Computed values

Task: estimate the r²SCAN+U result for tetragonal CrRbF3 perovskite.
Answer: Cr–F nearest-neighbor distance 1.97 angstrom and Rb–F nearest-neighbor distance 2.98 angstrom

Q: What does r²SCAN+rVV10 give for C4H10I3NZr (P-1)?
A: The average QTAIM charge of N is -1.24 e, the average QTAIM charge of H is 0.02 e, the average QTAIM charge of Zr is 2.11 e, the average QTAIM charge of C is 0.16 e and the average QTAIM charge of I is -0.57 e.

Q: What does r²SCAN give for Hf4Ir7Ga6 (Im-3m)?
A: The interband ε2 at 0.5 eV is 37, the interband ε2 at 0.75 eV is 23, the interband ε2 at 1 eV is 23, the interband ε2 at 1.25 eV is 17, the interband ε2 at 1.5 eV is 15 and the interband ε2 at 2 eV is 23.

Task: estimate the r²SCAN result for tetragonal Ga3Ni4Ba2Ge (P-4m2, no. 115).
Answer: interband ε2 at 0.5 eV 48, interband ε2 at 0.75 eV 43, interband ε2 at 1 eV 31, interband ε2 at 1.25 eV 22, interband ε2 at 1.5 eV 20 and interband ε2 at 2 eV 11

Task: estimate the r²SCAN result for tetragonal PtNiFeV (I-4m2, no. 119).
Answer: free-carrier plasma frequency 3.96 eV, root mean square (RMS) electron velocity on the Fermi surface 3.18 ×10⁵ m/s, product of resistivity and mean free path 11.8 ×10⁻¹⁶ Ω m², lowest free-carrier plasma energy 3.71 eV, maximum plasma frequency 4.43 eV and product of bulk resistivity and mean free path (ρ0λ) along the optimal axis 9.92 ×10⁻¹⁶ Ω m²

Q: What does r²SCAN+rVV10 give for rhombohedral PaBi3Na3Se8 (R-3m, no. 166)?
A: The mean Na Bader volume is 9.8 Å^3, the mean Bi Bader volume is 23.4 Å^3, the mean Pa Bader volume is 21.4 Å^3 and the mean Se Bader volume is 37.3 Å^3.

Task: estimate the r²SCAN+U result for monoclinic Ru2NiBaO8 (C2/m, no. 12).
Answer: hole effective mass along b 2.7 mₑ and mh* (∥ a) 14 mₑ

Task: estimate the r²SCAN result for ScAgAu2Al2 (P-3m1).
Answer: optical reflectivity R at 450 nm 49 %, optical reflectivity R at 550 nm 56 %, optical reflectivity R at 633 nm 58 % and optical reflectivity R at 650 nm 58 %